With r2SCAN ΔSCF on r2SCAN+rVV10 geometries, we obtain for a surface W atom (bonded to 10 W, and to O and C of the adsorbate; 0.1 Å above the adsorbate-free surface's top heavy atom; one of 2 alike) beside intact adsorbed RuCpEt(CO)2 on pristine tungsten (110) substrate (adsorbate coverage of 0.88 per nm²) (remark: its lab check passed, but had no case like this) a W 4f7/2 binding energy (referenced to the Fermi level, calibrated to one measured line) of 31.31 eV, a W 4f7/2 BE shift from the substrate signal of -0.08 eV, an initial-state part of BE(W 4f7/2) − BE(substrate W 4f7/2) of 0.08 eV and a final-state component of the W 4f7/2 CLS (referenced to the substrate line) of -0.16 eV.